First-principles data

formula & system & functional & shortest bond length N-H [Å] & longest bond length N-H [Å] & bond length N-Si [Å] & bond length N-Al (to the adsorbate) [Å] & hydrogen-bond length from H to its acceptor (donated to N) [Å] \\
\hline
Si(100)-(2×1):H,NH$_2$ with one of each on every dimer and all NH$_2$ along the same edge of the row & surface N atom (bonded to 2 H and Si, and to Al of the adsorbate; donating an H bond to N; 0.1 Å below the adsorbate-free surface's top heavy atom) beside intact adsorbed AlMe3, 0.85 nm⁻² coverage & r²SCAN+rVV10 & 1.02 & 1.03 & 1.82 & 2.04 & 2.23 \\